Calculated properties

* AlInN2 [P3m1, no. 156]: PET-OMat-S (machine-learned potential) volume 13.3 Å³/atom